With PBEsol+SOC, we obtain for trigonal Ga1 Na1 Se2 (space group P-3m1) a hole effective mass (harmonic mean over directions) of 0.446 m_e.
With PBEsol, we obtain for CaGaAlSe2S2 (space group P21) a hole effective mass (harmonic mean over directions) of 1.213 m_e, a highest phonon frequency at q = 0 for the cell used in the calculation of 441.9 cm⁻¹ and an energy relative to the composition-weighted average of CaGaAlS4 and CaGaAlSe4 in their Cmcm forms of 5.341 meV/atom.
With TASK, we obtain for trigonal O6 Pb1 S1 Sr1 (space group P312) (remark: doubtful) a hole effective mass (harmonic mean over directions) of 5.056 m_e.
With r2SCAN, we obtain for orthorhombic Al1 Ga1 P1 Sb1 (space group Pmm2) a hole effective mass (harmonic mean over directions) of 0.197 m_e.
Calculations on orthorhombic Ba2 Ca1 O4 Zn1 (space group Cmmm) with r2SCAN yield a hole effective mass (harmonic mean over directions) of 1.183 m_e and a highest phonon frequency at q = 0 for the cell used in the calculation of 471.5 cm⁻¹.
Calculations on tetragonal Au1 Bi1 O4 (space group I-4) with r2SCAN (remark: doubtful) yield a hole effective mass (harmonic mean over directions) of 2.029 m_e.
With PBEsol, we obtain for MgZn2AsClI2 (space group Pm) (remark: doubtful) a hole effective mass (harmonic mean over directions) of 0.341 m_e.
Calculations on rhombohedral Ca1 Pb1 S1 Se1 (space group R3m) with mTASK yield a hole effective mass (harmonic mean over directions) of 0.330 m_e.
Calculations on trigonal Cs1 Sc1 Se2 (space group P-3m1) with TASK yield a hole effective mass (harmonic mean over directions) of 0.489 m_e.
With SCAN+rVV10, we obtain for ZrSnC2 (space group P3m1) (remark: doubtful) a hole effective mass (harmonic mean over directions) of 0.872 m_e.
Calculations on rhombohedral Ge2 S1 Sn2 Te3 (space group R3m) with PBEsol (remark: doubtful: the gap is so narrow that the bands may be inverted) yield a hole effective mass (harmonic mean over directions) of 0.120 m_e.
Calculations on Rb3K3Hg3TeSe2 (space group Imm2) with PBEsol (remark: doubtful) yield a hole effective mass (harmonic mean over directions) of 0.620 m_e.
With LDA, we obtain for tetragonal As1 O10 P1 Ta2 (space group P-4m2) a hole effective mass (harmonic mean over directions) of 2.023 m_e.
Calculations on tetragonal Hg2 Mg1 Pb1 Te4 (space group I-4) with PBEsol yield a hole effective mass (harmonic mean over directions) of 0.750 m_e, a Hill shear modulus of 3.07 GPa, a VRH Young's modulus of 8.96 GPa, a C11 of 42.71 GPa and a C12 of 32.07 GPa.
Calculations on cubic Bi1 K2 O6 Ta1 (space group Fm-3m) with r2SCAN+rVV10 (remark: doubtful) yield a hole effective mass (harmonic mean over directions) of 1.404 m_e.
With SCAN+rVV10, we obtain for trigonal Al2 Ga1 N6 Y3 (space group P3m1) a hole effective mass (harmonic mean over directions) of 1.972 m_e.